First-principles data

According to DFT-r2SCAN, tetragonal NiCo2MnN (No. 123) has a plasma frequency of 3.41 eV, a root-mean-square Fermi velocity of 2.90 ×10⁵ m/s, a bulk resistivity × electron mean free path of 14.4 ×10⁻¹⁶ Ω m², a ħω_p,min of 3.08 eV, a maximum plasma frequency of 3.98 eV and a resistivity–mean free path product along the best axis of 11.1 ×10⁻¹⁶ Ω m².